First-principles data

Calculations on SnSiO4 [P321] with MACE-MPA-0 (machine-learned potential) yield a formation energy per atom of -2.19 eV/atom.
Experimentally, FeTe2 (Pnnm) has a formation enthalpy of -17.3 kcal/mol, or -0.25 eV/atom (ε, 298 K). Calculations on marcasite FeTe2 [Pnnm] with DFT (PBE) (remark: doubtful: it includes the strain energy of another functional's geometry) yield a formation energy per atom of -0.11 eV/atom.
With PBEsol+D3(BJ), we obtain for InGa4Al3As8 [Pm] (remark: doubtful: it includes the strain energy of another functional's geometry) a formation energy per atom of -0.27 eV/atom.
With DFT (PBEsol), we obtain for NiNb2S5 [Cmcm] (remark: doubtful: it includes the strain energy of another functional's geometry) a formation energy per atom of -1.06 eV/atom.
With DFT-LDA, we obtain for K3P [P63/mmc] a formation energy per atom of -0.29 eV/atom.
Calculations on GaSc3B2N6 [Cm] with vdW-DF-cx (remark: doubtful: it includes the strain energy of another functional's geometry) yield a formation energy per atom of -1.26 eV/atom.
Calculations on HfWCo2Si2 [Pmc21] with DFT-LDA (remark: doubtful: it includes the strain energy of another functional's geometry) yield a formation energy per atom of -0.73 eV/atom.
Calculations on Ga2Te2S [Cc] with DFT (PBE) yield a formation energy per atom of -0.41 eV/atom.